DFT results

TPSS gives BaSrIrNiO6 (F-43m) a magnetic moment of 0.50 μ_B/atom.
PBEsol+SOC predicts that La2Co4Sb3As (Amm2) has a magnetic moment of 0.34 μ_B/atom.
DFT-LDA predicts that NiLu (Pm-3m, cubic) (on the lattice of ScNi) has a magnetic moment of 0.00 μ_B/atom.
AM05 predicts that Fe2Mn4GeSi (P-4m2, tetragonal) (at 8 GPa) (remark: doubtful) has a magnetic moment of 0.51 μ_B/atom.